Ru(EtCp)2 adsorbed on hydroxylated wurtzite ZnO(0001), with 5.6 bridging OH per nm² (coverage 0.92 per nm², intact) was studied in r2SCAN+rVV10 (remark: the slab has an unscreened polarization field), where its energy cost of deforming the surface to its adsorbed geometry equals 0.05 eV, its distortion energy of the adsorbate, E$_{dist}$,ads equals 0.09 eV, its E$_{int}$ between the deformed adsorbate and surface equals -1.27 eV and its nonlocal dispersion component of E$_{ads}$ equals -0.76 eV.
SiMe3Cl adsorbed on fluorinated α-Al2O3(0001), with 5.1 terminal F and 5.1 bridging F per nm² (associative (non-dissociative) adsorption at 0.73 nm⁻²) was studied in r2SCAN+rVV10, where its energy cost of deforming the surface to its adsorbed geometry equals 0.75 eV, its distortion energy of the adsorbate, E$_{dist}$,ads equals 0.15 eV, its E$_{int}$ between the deformed adsorbate and surface equals -1.75 eV and its nonlocal dispersion component of E$_{ads}$ equals -0.36 eV.
RuCp2 adsorbed on amorphous Si3N4 with 4.3 F and 4.3 NH per nm² (coverage 0.86 per nm², intact) was studied in r2SCAN+rVV10 (remark: one small patch, and a learned potential made the glass; the surface is metastable, as it has a lower form), where its energy cost of deforming the surface to its adsorbed geometry equals 0.01 eV, its distortion energy of the adsorbate, E$_{dist}$,ads equals 0.01 eV, its E$_{int}$ between the deformed adsorbate and surface equals -0.66 eV and its nonlocal dispersion component of E$_{ads}$ equals -0.44 eV.
Within r2SCAN+rVV10, (benzene)(1,3-cyclohexadiene)ruthenium adsorbed on bare RuAl(110) (associative (non-dissociative) adsorption at 1.00 nm⁻²) (remark: partly dissociated, with a bond stretched by over 18%; at best metastable, as a reacted form is lower in r2SCAN+rVV10) is found to have an energy cost of deforming the surface to its adsorbed geometry of 0.83 eV, a distortion energy of the adsorbate, E$_{dist}$,ads of 6.50 eV and an E$_{int}$ between the deformed adsorbate and surface of -10.53 eV.
Within r2SCAN+rVV10, HfCp(NMe2)3 on bare Mo(110) (associative (non-dissociative) adsorption at 0.89 nm⁻²) (remark: partly dissociated, with a bond stretched by over 18%) is found to have an energy cost of deforming the surface to its adsorbed geometry of 0.79 eV, a distortion energy of the adsorbate, E$_{dist}$,ads of 6.80 eV and an E$_{int}$ between the deformed adsorbate and surface of -11.50 eV.
hexafluorobutadiene/clean Ta(110) (associative (non-dissociative) adsorption at 0.81 nm⁻²) was studied in r2SCAN+rVV10 (remark: at best metastable, as a reacted form is lower in r2SCAN+rVV10), where its energy cost of deforming the surface to its adsorbed geometry equals 0.03 eV, its distortion energy of the adsorbate, E$_{dist}$,ads equals 0.04 eV, its E$_{int}$ between the deformed adsorbate and surface equals -0.62 eV and its nonlocal dispersion component of E$_{ads}$ equals -0.40 eV.
Within r2SCAN+rVV10, F$_2$ on chlorinated r-TiO$_2$(110) with terminal and bridging Cl densities of 2.6 and 2.6 nm⁻² (associative (non-dissociative) adsorption at 0.87 nm⁻²) (remark: at best metastable, as a reacted form is lower in r2SCAN+rVV10) is found to have an energy cost of deforming the surface to its adsorbed geometry of 0.02 eV, a distortion energy of the adsorbate, E$_{dist}$,ads of 0.03 eV, an E$_{int}$ between the deformed adsorbate and surface of -0.38 eV, a nonlocal dispersion component of E$_{ads}$ of -0.15 eV, a ZPE change on adsorption of 0.02 eV and a maximum harmonic frequency of the adsorbate of 787 cm-1.
CO adsorbed on hydroxylated monoclinic ZrO2(001), with 7.5 bridging OH per nm² (coverage 0.93 per nm², intact) was studied in r2SCAN+rVV10, where its energy cost of deforming the surface to its adsorbed geometry equals 0.14 eV, its distortion energy of the adsorbate, E$_{dist}$,ads equals 0.00 eV, its E$_{int}$ between the deformed adsorbate and surface equals -0.55 eV, its nonlocal dispersion component of E$_{ads}$ equals -0.15 eV, its ZPE change on adsorption equals 0.05 eV and its maximum harmonic frequency of the adsorbate equals 2206 cm-1.
O$_3$/GaN(0001), H on 3/4 of the outermost Ga atoms (associative (non-dissociative) adsorption at 0.95 nm⁻²) was studied in r2SCAN+rVV10 (remark: the gap nearly closes, so it's sensitive to the cell and method; the slab has an unscreened polarization field; at best metastable, as a reacted form is lower in r2SCAN+rVV10; a bond of the surface opens), where its energy cost of deforming the surface to its adsorbed geometry equals 0.83 eV, its distortion energy of the adsorbate, E$_{dist}$,ads equals 0.38 eV, its E$_{int}$ between the deformed adsorbate and surface equals -2.79 eV, its nonlocal dispersion component of E$_{ads}$ equals -0.23 eV, its ZPE change on adsorption equals 0.03 eV and its maximum harmonic frequency of the adsorbate equals 1042 cm-1.
Within r2SCAN+rVV10, SiMe3Cl adsorbed on bare Nb(110) (coverage 0.81 per nm², intact) (remark: at best metastable, as a reacted form is lower in r2SCAN+rVV10) is found to have an energy cost of deforming the surface to its adsorbed geometry of 0.09 eV, a distortion energy of the adsorbate, E$_{dist}$,ads of 0.19 eV, an E$_{int}$ between the deformed adsorbate and surface of -1.13 eV and a nonlocal dispersion component of E$_{ads}$ of -0.44 eV.
BF$_3$ adsorbed on monolayer WSe$_2$ (freestanding) (associative (non-dissociative) adsorption at 0.66 nm⁻²) was studied in r2SCAN+rVV10, where its energy cost of deforming the surface to its adsorbed geometry equals 0.00 eV, its distortion energy of the adsorbate, E$_{dist}$,ads equals 0.01 eV, its E$_{int}$ between the deformed adsorbate and surface equals -0.26 eV, its nonlocal dispersion component of E$_{ads}$ equals -0.15 eV, its ZPE change on adsorption equals 0.01 eV and its maximum harmonic frequency of the adsorbate equals 1437 cm-1.
Within r2SCAN+rVV10, Si$_2$H$_6$/TiN(111) (Ti-terminated, clean) (associative (non-dissociative) adsorption at 1.08 nm⁻²) (remark: the slab's magnetism is unchecked; the slab's magnetism is probably much exaggerated; at best metastable, as a reacted form is lower in r2SCAN+rVV10) is found to have an energy cost of deforming the surface to its adsorbed geometry of 0.06 eV, a distortion energy of the adsorbate, E$_{dist}$,ads of 2.37 eV, an E$_{int}$ between the deformed adsorbate and surface of -4.40 eV and a nonlocal dispersion component of E$_{ads}$ of -0.31 eV.
the N$_2$O + clean bixbyite Y$_2$O$_3$(111) system (associative (non-dissociative) adsorption at 0.52 nm⁻²) was studied in r2SCAN+rVV10, where its energy cost of deforming the surface to its adsorbed geometry equals 0.03 eV, its distortion energy of the adsorbate, E$_{dist}$,ads equals 0.02 eV, its E$_{int}$ between the deformed adsorbate and surface equals -0.59 eV, its nonlocal dispersion component of E$_{ads}$ equals -0.15 eV, its ZPE change on adsorption equals 0.02 eV and its maximum harmonic frequency of the adsorbate equals 2361 cm-1.
Within r2SCAN+rVV10, NO on the fully Si–H terminated Si(110) surface (associative (non-dissociative) adsorption at 0.80 nm⁻²) (remark: at best metastable, as a reacted form is lower in r2SCAN+rVV10) is found to have an energy cost of deforming the surface to its adsorbed geometry of 0.00 eV, a distortion energy of the adsorbate, E$_{dist}$,ads of 0.00 eV, an E$_{int}$ between the deformed adsorbate and surface of -0.12 eV, a nonlocal dispersion component of E$_{ads}$ of -0.07 eV, a ZPE change on adsorption of 0.02 eV and a maximum harmonic frequency of the adsorbate of 1935 cm-1.
Within r2SCAN+rVV10, the PCl$_3$/monoclinic HfO$_2$(-111) adsorption system, bare surface (associative (non-dissociative) adsorption at 0.76 nm⁻²) (remark: at best metastable, as a reacted form is lower in r2SCAN+rVV10) is found to have an energy cost of deforming the surface to its adsorbed geometry of 1.19 eV, a distortion energy of the adsorbate, E$_{dist}$,ads of 1.30 eV, an E$_{int}$ between the deformed adsorbate and surface of -3.61 eV, a nonlocal dispersion component of E$_{ads}$ of -0.43 eV, a ZPE change on adsorption of 0.02 eV and a maximum harmonic frequency of the adsorbate of 650 cm-1.
Within r2SCAN+rVV10, NH$_2$ adsorbed on the Cu(100)-c(2×2)-Cl adlayer surface (θ_Cl = 0.5 ML, 4-fold hollow sites) (associative (non-dissociative) adsorption at 0.99 nm⁻²) (remark: a bond of the surface opens) is found to have an energy cost of deforming the surface to its adsorbed geometry of 1.42 eV, a distortion energy of the adsorbate, E$_{dist}$,ads of 0.03 eV, an E$_{int}$ between the deformed adsorbate and surface of -2.57 eV, a nonlocal dispersion component of E$_{ads}$ of -0.20 eV, a ZPE change on adsorption of 0.20 eV and a maximum harmonic frequency of the adsorbate of 3561 cm-1.
Within r2SCAN+rVV10, H2 adsorbed on Ge(100)-(2×1), with one OH and one H on each dimer, and every OH on the same side of the row (coverage 0.78 per nm², intact) is found to have an energy cost of deforming the surface to its adsorbed geometry of 0.01 eV, a distortion energy of the adsorbate, E$_{dist}$,ads of 0.00 eV, an E$_{int}$ between the deformed adsorbate and surface of -0.10 eV, a nonlocal dispersion component of E$_{ads}$ of -0.05 eV, a ZPE change on adsorption of 0.07 eV and a maximum harmonic frequency of the adsorbate of 4342 cm-1.
Within r2SCAN+rVV10, Pt(MeCp)Me3 adsorbed on 4H-SiC(0001), with one H on each top Si atom (associative (non-dissociative) adsorption at 1.02 nm⁻²) is found to have an energy cost of deforming the surface to its adsorbed geometry of 0.00 eV, a distortion energy of the adsorbate, E$_{dist}$,ads of 0.01 eV, an E$_{int}$ between the deformed adsorbate and surface of -0.43 eV and a nonlocal dispersion component of E$_{ads}$ of -0.39 eV.
Within r2SCAN+rVV10, CHF$_3$ on α-cristobalite SiO$_2$ (101) with 4.9 F per square nanometre (associative (non-dissociative) adsorption at 0.61 nm⁻²) is found to have an energy cost of deforming the surface to its adsorbed geometry of 0.01 eV, a distortion energy of the adsorbate, E$_{dist}$,ads of 0.00 eV, an E$_{int}$ between the deformed adsorbate and surface of -0.29 eV, a nonlocal dispersion component of E$_{ads}$ of -0.15 eV, a ZPE change on adsorption of 0.02 eV and a maximum harmonic frequency of the adsorbate of 3120 cm-1.
Within r2SCAN+rVV10, PH3 adsorbed on bare GaP(110) (coverage 0.80 per nm², intact) is found to have an energy cost of deforming the surface to its adsorbed geometry of 0.15 eV, a distortion energy of the adsorbate, E$_{dist}$,ads of 0.12 eV, an E$_{int}$ between the deformed adsorbate and surface of -1.15 eV, a nonlocal dispersion component of E$_{ads}$ of -0.17 eV, a ZPE change on adsorption of 0.08 eV and a maximum harmonic frequency of the adsorbate of 2479 cm-1.
ZrCl4 adsorbed on fluorinated MgO(111), with 13.1 bridging F per nm² (coverage 1.09 per nm², intact) was studied in r2SCAN+rVV10, where its energy cost of deforming the surface to its adsorbed geometry equals 0.01 eV, its distortion energy of the adsorbate, E$_{dist}$,ads equals 0.00 eV, its E$_{int}$ between the deformed adsorbate and surface equals -0.39 eV, its nonlocal dispersion component of E$_{ads}$ equals -0.29 eV, its ZPE change on adsorption equals 0.01 eV and its maximum harmonic frequency of the adsorbate equals 425 cm-1.
Within r2SCAN+rVV10, ZrCp(NMe2)3 adsorbed on bare bixbyite In2O3(111) (coverage 0.56 per nm², intact) is found to have an energy cost of deforming the surface to its adsorbed geometry of 0.55 eV, a distortion energy of the adsorbate, E$_{dist}$,ads of 1.66 eV, an E$_{int}$ between the deformed adsorbate and surface of -5.12 eV and a nonlocal dispersion component of E$_{ads}$ of -1.12 eV.